DFT results

With optB88-vdW, we obtain for MgGa2O4 (R3m) a calculated band gap of 2.21 eV.
Calculations on PtSeO4 (Cmcm) with DFT-PBEsol yield a lowest optical phonon at the zone centre (negative if imaginary) of 75.03 cm⁻¹.